Computed values

- formation of [Ni(OH)(H₂O)₅]⁺ by H⁺-coupled single-electron reduction of [Ni(OH)₂(H₂O)₄]⁺ in water: LC-ωPBE-D3(BJ)/SMD//B3LYP-D4 with no outer waters (remark: the same calculation in ωB97M-V/SMD missed its lab check; the method's mean absolute error on like measurements is 0.44 V) standard reduction potential vs SHE 2.32 V
- aqueous half-reaction [Cu(CHN4)(H2O)4]⁺ + e⁻ ⇌ [Cu(CHN4)(H2O)2] + 2 H2O, ligand, in any protonation state: tetrazolate: ωB97M-V/C-PCM//B3LYP-D4 with no outer waters and a literature proton hydration energy (remark: the same calculation in ωB97M-V/SMD missed its lab check; a structure keeps a stray imaginary mode) standard reduction potential vs SHE 0.85 V